Crystal & Theory & Remark & Result \\
\hline
bilayer with Mo$_{0.5}$W$_{0.5}$S$_{2}$ on top of HfSe$_{2}$ & r2SCAN+rVV10 with HSE06 band edges & this method failed a lab check: barrier for holes & E$_{v}$(HfSe$_{2}$) - E$_{v}$(Mo$_{0.5}$W$_{0.5}$S$_{2}$) 0.182 eV \\
W$_{5}$Si$_{3}$/O-terminated diamond (001) metal-semiconductor junction & r2SCAN with HSE06 band edges & this method failed its lab check & Φ$_{Bn}$ 2.94 eV; Φ$_{Bp}$ 2.35 eV \\
crystalline Ta$_{3}$NbC$_{4}$/amorphous HfO$_{2}$ gate stack, interfacial oxygen 7 nm⁻² & r2SCAN with HSE06 band edges & a learned potential made the glass; doubtful & Φ$_{Bp}$ 3.877 eV \\
Im-3m Fe(110) on P21/c XeF4(10-2) & r2SCAN+rVV10 with HSE06 band edges & this method failed a lab check: a barrier's change between two metals on one substrate & Φ$_{Bn}$ 3.07 eV; Φ$_{Bp}$ 1.57 eV \\